DFT results

Q: What does PBE give for Cs2InYBrCl5 (space group I4mm)?
A: The formation enthalpy is -1.94 eV per atom.